{"compound": "Ni3Cu4Zn2", "space_group": "C2/m", "method": "r²SCAN", "ε2^inter(0.5 eV)": 48, "ε2^inter(0.75 eV)": 27, "ε2^inter(1 eV)": 24, "ε2^inter(1.25 eV)": 21, "ε2^inter(1.5 eV)": 20, "ε2^inter(2 eV)": 16}
{"compound": "Na4NpO4(OH)3·2H2O", "space_group": "P-1", "method": "r²SCAN", "elastic modulus c24 [GPa]": -1.0, "elastic modulus c25 [GPa]": -0.3, "elastic modulus c26 [GPa]": -0.6, "elastic modulus c34 [GPa]": -4.7, "elastic modulus c35 [GPa]": -2.1, "elastic modulus c36 [GPa]": 1.7}
{"compound": "Ca3Si", "space_group": "Pnma", "method": "r²SCAN", "mean Bader charge on calcium atoms [e]": 1.20, "mean Bader charge on silicon atoms [e]": -2.74}
{"compound": "C28H26N4O6", "space_group": "P-1", "method": "r2SCAN+rVV10", "mean Bader charge on carbon atoms [e]": 0.25, "mean Bader charge on hydrogen atoms [e]": 0.22, "mean Bader charge on oxygen atoms [e]": -1.27, "mean Bader charge on nitrogen atoms [e]": -1.27}
{"compound": "ZrTa2Ru3", "space_group": "P4/mmm", "method": "r²SCAN", "distance between the nearest tantalum and ruthenium atoms [Å]": 2.65, "distance between the nearest zirconium and ruthenium atoms [Å]": 2.94}
{"compound": "Ca2RhTiO6", "space_group": "P21/c", "method": "r²SCAN", "mean Bader charge on calcium atoms [e]": 1.61, "mean Bader charge on rhodium atoms [e]": 1.64, "mean Bader charge on titanium atoms [e]": 2.31, "mean Bader charge on oxygen atoms [e]": -1.19}
{"compound": "Y3BiS2", "space_group": "P-3m1", "method": "r²SCAN", "elastic modulus c11 [GPa]": 135, "elastic modulus c12 [GPa]": 46.2, "elastic modulus c13 [GPa]": 61.0, "elastic modulus c33 [GPa]": 128, "elastic modulus c44 [GPa]": 65.7, "elastic modulus c14 [GPa]": 24.9}
{"compound": "Nb3Mo2Fe", "space_group": "Cmmm", "method": "r²SCAN", "worst-axis resistivity scaling figure of merit ρ0 × λ [×10⁻¹⁶ Ω m²]": 11.7, "spin polarization P of the electric current [%]": -50}
{"compound": "BaTmNpO6", "space_group": "P-31c", "method": "r²SCAN", "energy separation ΔE to the next valence band [eV]": 0.02}
{"compound": "CaLaPd4Sn2", "space_group": "P-6m2", "method": "r²SCAN", "mean Bader atomic volume of calcium [Å³]": 13.4, "mean Bader atomic volume of lanthanum [Å³]": 21.7, "mean Bader atomic volume of palladium [Å³]": 22.2, "mean Bader atomic volume of tin [Å³]": 23.9}
{"compound": "HfZrSi", "space_group": "Fmmm", "method": "r²SCAN", "shear modulus [GPa]": 103, "E [GPa]": 248, "Poisson's coefficient ν": 0.20, "crystal density [g cm⁻³]": 8.70, "bulk modulus of elasticity [GPa]": 140, "elastic anisotropy (universal index)": 0.12}
{"compound": "CuC5NH3I4", "space_group": "P-1", "method": "HSE", "calculated minimum direct band gap [eV]": 2.08, "bandgap calculated with spin–orbit coupling (SOC) [eV]": 1.93, "calculated minimum direct band gap with spin-orbit coupling [eV]": 2.02}
{"compound": "Nb3Ru3Ir2", "space_group": "Pmmm", "method": "r²SCAN", "R at λ = 450 nm [%]": 63, "R at λ = 550 nm [%]": 59, "R at λ = 633 nm [%]": 59, "R at λ = 650 nm [%]": 59}
{"compound": "ZnAs", "space_group": "Pbca", "method": "r²SCAN", "shear modulus [GPa]": 44.4, "E [GPa]": 111, "Poisson's coefficient ν": 0.25, "crystal density [g cm⁻³]": 6.00, "bulk modulus of elasticity [GPa]": 72.5, "elastic anisotropy (universal index)": 0.24}
{"compound": "Y4ZnSe3", "space_group": "I4/mmm", "method": "r²SCAN", "Vzz at the Zn nucleus [×10²¹ V/m²]": 1.54, "EFG asymmetry parameter η at the Zn site": 0.00, "Zn NQCC (absolute value) [MHz]": 4.53, "highest-frequency Zn NQR line [MHz]": 1.36}
{"compound": "TlIn3F10", "space_group": "Pmma", "method": "HSE", "calculated minimum direct band gap [eV]": 5.00, "bandgap calculated with spin–orbit coupling (SOC) [eV]": 5.00, "calculated minimum direct band gap with spin-orbit coupling [eV]": 5.00}